{"compound": "ordered In0.5Al0.5Bi", "space_group": "I-42d, tetragonal", "system": "(110) facet, 4.6 Å film", "method": "r2SCAN", "surface energy [J/m²]": 0.34}
{"compound": "SnPd2Se3", "space_group": "P-3m1, trigonal", "system": "(0001) facet, 15.0 Å film", "method": "PBEsol", "surface energy [J/m²]": 0.37}
{"compound": "Ga4Ca", "space_group": "C2/m, monoclinic", "system": "(010) facet, 12.1 Å film", "method": "HSE06", "remark": "doubtful: it includes the strain energy of another functional's geometry", "surface energy [J/m²]": 0.93}
{"compound": "YBa2S3", "space_group": "P-3m1, trigonal", "system": "(11-20) facet, 12.5 Å film", "method": "LDA", "remark": "doubtful: it includes the strain energy of another functional's geometry", "surface energy [J/m²]": 0.94}
{"compound": "In3Ir2Sc3", "space_group": "P-62m, hexagonal", "system": "(10-10) facet, 19.2 Å film", "method": "HISS", "remark": "doubtful: it includes the strain energy of another functional's geometry", "surface energy [J/m²]": 1.73}
{"compound": "PtRh2", "space_group": "I4/mmm, tetragonal", "system": "(001) facet, 11.5 Å film", "method": "HSE06", "remark": "doubtful: it includes the strain energy of another functional's geometry", "surface energy [J/m²]": 2.92}
{"compound": "Mg2SrO3", "space_group": "Immm, orthorhombic", "system": "(010) facet, 6.2 Å film", "method": "PBEsol", "surface energy [J/m²]": 1.04}
{"compound": "ZnLiNaO2", "space_group": "C2/m, monoclinic", "system": "(100) facet, 15.8 Å film", "method": "SCAN+rVV10", "remark": "doubtful: it includes the strain energy of another functional's geometry", "surface energy [J/m²]": 0.66}
{"compound": "MgAs2O6", "space_group": "P-31m", "system": "(11-20) surface, 9.6 Å film", "method": "SCAN+rVV10", "remark": "doubtful: it includes the strain energy of another functional's geometry", "surface energy [J/m²]": 1.61}
{"compound": "BiSr3S4", "space_group": "I4/mmm, tetragonal", "system": "(100) facet, 12.0 Å film", "method": "HSE06", "remark": "doubtful: it includes the strain energy of another functional's geometry", "surface energy [J/m²]": 0.30}
{"compound": "NiCo", "space_group": "P-3m1, trigonal", "system": "(10-11) facet, 4.1 Å film", "method": "HSE06", "remark": "doubtful: it includes the strain energy of another functional's geometry", "surface energy [J/m²]": 2.06}
{"compound": "SnK2RbSb3", "space_group": "Cm, monoclinic", "system": "(010) facet, 4.3 Å film", "method": "HISS+SOC", "remark": "doubtful: it includes the strain energy of another functional's geometry", "surface energy [J/m²]": 0.32}
{"compound": "Zn3S2Se", "space_group": "P3m1", "system": "(11-20) surface, 7.7 Å film", "method": "TPSS", "remark": "doubtful: it includes the strain energy of another functional's geometry", "surface energy [J/m²]": 0.34}
{"compound": "half-Heusler ErNiSb", "space_group": "F-43m", "system": "(110) surface, 8.8 Å film", "method": "PBEsol", "surface energy [J/m²]": 1.28}
{"compound": "ZrCoGe", "space_group": "Pnma", "system": "(100) surface, 13.0 Å film", "method": "HSEsol", "remark": "doubtful: it includes the strain energy of another functional's geometry", "surface energy [J/m²]": 2.37}
{"compound": "IrTiGe", "space_group": "P-6m2, hexagonal", "system": "(11-20) facet, 6.4 Å film", "method": "optB88-vdW", "remark": "doubtful: it includes the strain energy of another functional's geometry", "surface energy [J/m²]": 2.00}